PBE+D3(BJ) predicts that AlAsPSb [P3m1, no. 156] has a density of states within about 0.4 eV of the Fermi energy of 0.304 states/eV per atom.